At the HSE06 level, a substitutional sulfur atom in diamond cubic silicon (Fd-3m) (lowest-energy configuration for each charge state) shows an isotropic principal value of the elastic dipole (positive if it expands the crystal) (charge 0) of -0.8 eV.
According to r²SCAN ΔSCF on r²SCAN+rVV10 geometries, a surface Co atom (bonded to 5 Si, and to O of the adsorbate; 0.5 Å below the adsorbate-free surface's top heavy atom) beside reacted O3 (split into 2 × O (on Si) and O (on Co and Si)) on clean CoSi2(111) with the surface stacking sequence Si/Co/Si (surface coverage 0.91 nm⁻²) (remark: its lab check passed, but had no case like this; its calibration, in a metal, may not carry over; other products may be lower) has a core-level Co 2p3/2 binding energy (from the Fermi level, calibrated to one measured line) of 778.10 eV.
According to HSE06, interstitial H near the interface of amorphous ZrO2 on amorphous Al2O3 (0.6 Å into the amorphous Al2O3 from interface 1, bonded to 1 O at charge +1, bonded to 1 Al + 1 Zr at charge -1) (remark: one site in one model; this method missed its lab check) has a transition level above valence band of amorphous ZrO2 (+1/-1) of 3.80 eV, a transition level below conduction band of amorphous ZrO2 (+1/-1) of 1.27 eV, a transition level above valence band of amorphous Al2O3 (+1/-1) of 3.82 eV and a transition level below conduction band of amorphous Al2O3 (+1/-1) of 1.61 eV.
At the PBEsol on rescaled r²SCAN geometries level, interstitial H in HfN (Fm-3m) (most stable site, H next to 4 Hf and 4 N, H taken from H2 gas) (remark: not checked against measurements) shows a solution energy (without zero-point energy) of 1.40 eV and a solution energy (with zero-point energy from r2SCAN) of 1.55 eV.
At the r²SCAN-D4//ωB97X-D3(BJ) level, the dissociative attachment of a free electron to TeOF3 (gas phase, products TeF3⁻ and O) (remark: not checked against measurements) shows a thermochemical threshold energy at 0 K of 0.32 eV.
At the r²SCAN+rVV10 level, the reaction OctPO3H2 → C8H18O3P* + H* (by O-H scission; OctPO3H2 = octylphosphonic acid) on a-Al2O3 (7.2 OH/nm²) (2.22 nm² supercell) (remark: one patch of a glass that a learned potential made; other bonds change too; the slab has a lower form) shows a H-O distance at the transition state (a bond that the reaction forms) of 1.20 Å, a O-Al distance at the transition state (a bond that the reaction forms) of 1.84 Å, a O-H distance at the transition state (a bond that the reaction breaks) of 1.28 Å and a lower bound on the transition state's imaginary frequency of 723 cm-1.
According to r²SCAN+rVV10, methoxo(methyl)bis(methylcyclopentadienyl)hafnium adsorbed on a full inhibitor layer of ethanol (bound by EtOH → C2H5O* + ½ H2; 5.7 per nm²), less one molecule per cell, on bare ruthenium(0001) (1.57 nm² supercell) (remark: not checked against measurements) has a molecular adsorption energy (negative if bound) of -0.70 eV.
At the LDA on PBEsol geometries level, randomly distributed substitutional O on N sites in W2N (ditungsten nitride) (I41/amd) (N-site fraction 9%, overall site fraction 3.1/100) shows a density of states at the Fermi level of 0.57 states/(eV atom).
According to transition-state theory on r²SCAN+rVV10, one adsorbed H atom on an Cu(111) substrate (remark: this method missed its lab check on barriers; only a scale, as the barrier is under 3 kT) has a rate per path of hopping in the easiest direction (250 °C) of 7.8e+11 s⁻¹ and a rate per path of hopping in the easiest direction (400 °C) of 1.5e+12 s⁻¹.
At the LAK on r²SCAN geometries level, an O atom (bonded to 1 In and 3 Zn; 3.60 Å from the defect) at an O vacancy (charge +2; the missing O was bonded to 2 In and 2 Zn; nearest metals In at 1.8 Å, Zn at 2.2 Å, Zn at 2.5 Å, In at 2.9 Å and Zn at 3.2 Å) in amorphous indium-zinc oxide (1:5 In:Zn) (remark: such values missed their lab check; a learned potential made the glass) shows a quadrupole coupling C_Q of ¹⁷O of 2.07 MHz.
At the ωB97M-V/SMD//B3LYP-D4 level, the first transition structure for scission of the Ge-Si bond of Ge(SiH3)(OH)2-SiH3, a molecular model of SiGe, by the F⁻ ion in water (6 further explicit waters, etchant at 1 mol/L, direct path with no adduct; at this point: Ge-F forms and Ge-Si breaks) shows a Ge-Si Wiberg bond order (bond to the leaving group) of 0.08, an intrinsic atomic orbital charge on the central Ge of 1.34 e, an intrinsic atomic orbital charge on the leaving Si of -0.28 e and a Ge-F Wiberg bond order (forming bond) of 0.58.
According to r²SCAN+rVV10, the reaction O-H* + O-InMe2* → (O)2InMe* + CH4 (later ligand exchange; following O-H* + InMe3 → O-InMe2* + CH4; the grafted In is bonded to one O of the surface) on amorphous SiO2 with 4.1 OH per nm² (1.45 nm² cell) (remark: not checked against measurements; one patch of a glass that a learned potential made) has a reaction energy (to the separated products) of -0.17 eV and a reaction energy (to the adsorbed products, before desorption) of -0.05 eV.
According to r2SCAN, the Mo-terminated A15 Mo3Al(001) / 2.7 O atoms per nm² / AlMo2-terminated A15 Mo3Al(001) junction (listed in order from bottom to top, close-packed rows aligned in plane) (remark: this method missed its lab check; an idealized interface; it has moments that may be an artifact) has a work of separation (at the weakest cut) of 4.26 J/m².
At the r²SCAN+rVV10 level, the reaction GeH2(g) + Cl* → GeH2Cl* (insertion in a surface bond) at a surface Ge atom on Ge(001)-2x1:Cl (2.56 nm² surface cell) (remark: not checked against measurements) shows an adsorption energy before reaction (negative if bound) of -1.45 eV and a reaction energy (from the separated reactants to the product) of -2.38 eV.
At the DD-r²SCAN level, a pair made of carbon-site oxygen and hydrogen at an interstitial site in 3C-silicon carbide (lowest-energy configuration for each charge state) (remark: not checked against measurements) shows a relaxation volume (charge +1, Fermi level at the valence band top) of 3.7 Å³, a relaxation volume (charge +1, Fermi level at the conduction band bottom) of 3.4 Å³, a slope of the formation energy with tensile biaxial strain in the (001) plane (charge +1, Fermi level at the valence band top, minimum over orientations) of -140 meV/%, a slope of the formation energy with tensile biaxial strain in the (001) plane (charge +1, Fermi level at the valence band top, maximum over orientations) of 63 meV/%, a slope of the formation energy with tensile strain under uniaxial stress along [110] (charge +1, Fermi level at the valence band top, minimum over orientations) of -74 meV/% and a slope of the formation energy with tensile strain under uniaxial stress along [110] (charge +1, Fermi level at the valence band top, maximum over orientations) of 35 meV/%.
At the ωB97M-V//ωB97X-D3(BJ) level, the gas-phase dissociation SiF3(NEt2)⁻ → SiF3 + NEt2⁻ (remark: not checked against measurements; the ion is at best metastable; a dipole-bound anion wouldn't show in this basis) shows a dissociation energy at 0 K of 3.09 eV.